Calculated properties

We ran LDA (VWN) on Sr2FeWSe6 (space group Fm-3m) and found that its total magnetic moment per atom is 0.37 μ_B/atom. We ran BEEF-vdW on Li2NiPbO4 (space group P2/m) and found that its total magnetic moment per atom is 0.25 μ_B/atom. We ran HSE06 hybrid DFT on Ba2FePtO6 (space group Fm-3m) (under biaxial strain of +1.6% in the (110) plane) and found that its total magnetic moment per atom is 0.60 μ_B/atom. We ran r2SCAN meta-GGA on Mn2NiMoO6 (space group R3) (at p = 4 GPa) (remark: doubtful) and found that its total magnetic moment per atom is 0.80 μ_B/atom. When NiAg2CuO4 (space group P2/m) is calculated with r2SCAN meta-GGA (remark: doubtful), the total magnetic moment per atom is 0.33 μ_B/atom. When CrCo2Te4 (space group C2/m) is calculated with HSE06 hybrid DFT, the total magnetic moment per atom is 0.62 μ_B/atom. We ran mBEEF on Cs2RuF6 (space group P-3m1) and found that its total magnetic moment per atom is 0.22 μ_B/atom. We ran r2SCAN meta-GGA on FePt3Ni2 (space group P1) (Cm configuration) and found that its total magnetic moment per atom is 0.99 μ_B/atom. When Ca2MnSbO6 (space group C2/m) (+2.4% shear strain between [001] and [010]) is calculated with r²SCANh (remark: not the ground state), the total magnetic moment per atom is 0.40 μ_B/atom. When KLaFeCl6 (space group P312) is calculated with WC, the total magnetic moment per atom is 0.44 μ_B/atom. We ran r²SCAN+rVV10 on Ge2MnTe4 (space group R-3m) ((0001) in-plane biaxial strain of +1.5%, no out-of-plane cell relaxation) and found that its total magnetic moment per atom is 0.50 μ_B/atom. We ran DFT (PBEsol) on TiNiCo2 (space group P4/mmm) and found that its total magnetic moment per atom is 0.41 μ_B/atom.